With ωB97M-V//ωB97X-D3(BJ), we obtain for the gas-phase dissociative electron attachment e⁻ + GeMe3F → GeMe2F⁻ + CH3 (remark: not checked against measurements) an E_th (thermochemical, 0 K) of 1.70 eV.

Calculations on the gas-phase EI fragmentation MoF₂Cl₂ + e⁻ → [MoFCl₂]⁺ + F + 2e⁻ with B2GP-PLYP-D3(BJ)//ωB97X-D3(BJ) (remark: not checked against measurements) yield an E_th (thermochemical, 0 K) of 13.62 eV.

Calculations on the gas-phase dissociative electron attachment e⁻ + AlH(NHtBu) → Al(NHtBu) + H⁻ with PBE0-D3(BJ)//ωB97X-D3(BJ) (remark: not checked against measurements) yield an E_th (thermochemical, 0 K) of 1.23 eV.

Calculations on the gas-phase dissociative ionization e⁻ + BMe2(NH3) → BMe(NH3) + CH3⁺ + 2 e⁻ with B2GP-PLYP-D3(BJ)//ωB97X-D3(BJ) (remark: not checked against measurements) yield an E_th (thermochemical, 0 K) of 13.44 eV.

With r2SCAN-D4//ωB97X-D3(BJ), we obtain for the gas-phase ion-pair formation e⁻ + AlCl2(NHtBu) → AlCl2⁻ + NHtBu⁺ (rearranged) + e⁻ (remark: not checked against measurements) an E_th (thermochemical, 0 K) of 6.96 eV.

Calculations on the gas-phase dissociative ionization e⁻ + Hacac → CH3C(OH)CHCO + CH3⁺ + 2 e⁻ (parent molecule: acetylacetone (enol)) with r2SCAN-D4//ωB97X-D3(BJ) yield an E_th (thermochemical, 0 K) of 13.69 eV.

With r2SCAN-D4//ωB97X-D3(BJ), we obtain for the gas-phase dissociative electron attachment e⁻ + SeOF → SeO + F⁻ (remark: not checked against measurements) an E_th (thermochemical, 0 K) of 0.16 eV.

With CCSD(T)//ωB97X-D3(BJ), we obtain for the TaO₂ + F⁻ channel of DEA to gaseous TaO₂F (remark: not checked against measurements) an E_th (thermochemical, 0 K) of 2.61 eV.

Calculations on the gas-phase dissociative electron attachment e⁻ + Ni(NMe2) → Ni⁻ + NMe2 with ωB97M-V//ωB97X-D3(BJ) (remark: not checked against measurements; the double hybrid and the other functionals disagree) yield an E_th (thermochemical, 0 K) of 1.18 eV.

Calculations on the H₂O⁺ + SnCl₂ + 2e⁻ fragmentation channel of gas-phase SnCl₂(OH₂) under electron impact with CCSD(T)//ωB97X-D3(BJ) (remark: not checked against measurements) yield an E_th (thermochemical, 0 K) of 13.16 eV.

Calculations on the gas-phase dissociative ionization e⁻ + BCl(NH2) → B(NH2)⁺ + Cl + 2 e⁻ with r2SCAN-D4//ωB97X-D3(BJ) (remark: not checked against measurements) yield an E_th (thermochemical, 0 K) of 12.78 eV.

With PBE0-D3(BJ)//ωB97X-D3(BJ), we obtain for the gas-phase ion-pair dissociation e⁻ + RuCl₂(CO)₃ → RuCl(CO)₃⁺ + Cl⁻ + e⁻ (remark: not checked against measurements) an E_th (thermochemical, 0 K) of 7.49 eV.

Calculations on F⁺ fragment ion production via e⁻ + ZnF₂ → ZnF + F⁺ + 2e⁻ in the gas phase with r2SCAN-D4//ωB97X-D3(BJ) (remark: not checked against measurements) yield an E_th (thermochemical, 0 K) of 22.60 eV.

With ωB97M-V//ωB97X-D3(BJ), we obtain for the gas-phase dissociative electron attachment e⁻ + SiCl2(OEt) → SiCl2 + OEt⁻ (remark: not checked against measurements) an E_th (thermochemical, 0 K) of 1.29 eV.

Calculations on the gas-phase dissociative ionization e⁻ + EtSH → C2H5⁺ + SH + 2 e⁻ (parent molecule: ethanethiol) with CCSD(T)//ωB97X-D3(BJ) (remark: not checked against measurements) yield an E_th (thermochemical, 0 K) of 11.19 eV.

With ωB97M-V//ωB97X-D3(BJ), we obtain for the gas-phase DEA pathway of Mo(CO)₆ with Mo(CO)₅⁻ as the ionic fragment and CO as the neutral fragment (remark: not checked against measurements) an E_th (thermochemical, 0 K) of -0.20 eV.